Formula; Symmetry; Case; Theory; Remark; Result
cathodic reaction of [GeF2(OH)3]⁻ with 2 H⁺ and 2 e⁻ to give [GeF2(OH)]⁻ and 2 H2O in aqueous media; -; -; ωB97M-V/SMD//B3LYP-D4 with no outer waters; "this method missed its lab check; the method's mean absolute error on like measurements is 0.49 V"; standard potential E° vs. SHE -0.14 V
β-Si3N4; P63/m; vacancy of N next to interstitial H, on the N site with 3 Si neighbours at a mean 1.73 Å, net spin 0 μB at charge 0 and 1 μB at charge -1, in a metastable form at charge -1; HSE; "one charge is never the lowest (negative U); such energies were too low in their lab check"; "vertical photoluminescence energy for electron capture at charge 0 0.18 eV; vertical photoionization energy for electron emission from charge state -1 1.83 eV; vertical emission energy for radiative hole capture at charge state -1 3.94 eV; vertical photoionisation energy for hole release from charge state 0 5.59 eV"
interstitial carbon near the interfaces of SiO2 with the two polar faces of 4H-SiC (model 3); -; 3.6 Å into the 4H-SiC from interface 2, the C face, (000-1), of 4H-SiC against SiO2, bonded to 1 C + 3 Si at charge +2, bonded to 1 C + 3 Si at charge -2, Fermi level at the VBM of 4H-SiC, against graphite; r²SCAN; "one site in one model; includes a wider rearrangement of the stack; its depth differs with its charge; not checked against measurements"; defect formation energy in charge state -1 7.06 eV
a-InGaO (In:Ga = 1:5); -; "Ga atom (bonded to 5 O; 3.70 Å from the defect) at an O vacancy (charge 0; the missing O was bonded to 1 In and 2 Ga; nearest metals Ga at 1.6 Å, Ga at 2.1 Å, In at 2.2 Å, Ga at 3.0 Å and Ga at 3.3 Å)"; r²SCAN; "such values missed their lab check; a learned potential made the glass"; "C_Q(⁷¹Ga) -9.7 MHz; η (EFG) 0.12"
freestanding (100)-oriented antipolar Pbca Hf0.5Zr0.5O2 thin film with a thickness of 6 cation layers; -; indexed on a 10.0 × 5.2 × 5.1 Å cell, Hf and Zr in alternate planes, with 2 × (O added as a peroxide) on each face per 27 Å² cell; r2SCAN+rVV10; not checked against measurements; "percent change in the distance between cation planes 1 and 2 with respect to the bulk (counting inward from each surface and averaging the two) 1.8 %; percent change in the distance between cation planes 2 and 3 with respect to the bulk (counting inward from each surface and averaging the two) 0.0 %; percent change in the distance between cation planes 3 and 4 with respect to the bulk (counting inward from each surface and averaging the two) 0.3 %"
alpha-quartz SiO2; -; C-Ge pair (CO–GeSi), in its lowest form at each charge; HSE; not checked against measurements; "shift of the defect formation energy on -1.5% hydrostatic volume change, q = -2, Fermi level pinned at the valence band maximum 28 meV; shift of the defect formation energy on +1.5% hydrostatic volume change, q = -2, Fermi level pinned at the valence band maximum -27 meV; change in defect formation energy at -2% biaxial strain in the (001) plane for charge state -2, with the Fermi level at the VBM 82 meV; change in defect formation energy at +2% biaxial strain in the (001) plane for charge state -2, with the Fermi level at the VBM -99 meV; formation energy at -1% strain under [100] uniaxial stress relative to the unstrained crystal, charge state -2, energetically most favourable orientation, Fermi level at the valence band maximum -16 meV; formation energy at +1% strain under [100] uniaxial stress relative to the unstrained crystal, charge state -2, energetically most favourable orientation, Fermi level at the valence band maximum -61 meV"
Nb2N; P-31m; Na in solid solution, rich limits set by the pure elements or spontaneous vacancies, ignoring other compounds; RPBE on r2SCAN geometries; not checked against measurements; "equilibrium Ea for interstitial diffusion from the ground-state site, Nb-rich 5.68 eV; equilibrium Ea for interstitial diffusion from the ground-state site, N-rich 6.90 eV"
In2O3 in the amorphous phase; -; "O atom (bonded to 4 In; 2.84 Å from the defect) at two interstitial H from a split H2 (charge 0; as one H on metal and a hydroxyl; the metals nearest to either H are In at 1.7 Å, In at 2.7 Å, In at 2.8 Å, In at 2.9 Å and In at 3.2 Å)"; r²SCAN; "such values missed their lab check; a learned potential made the glass; includes a lasting rearrangement of the glass"; "¹⁷O NMR quadrupolar coupling parameter C_Q -3.63 MHz; η (EFG) 0.45"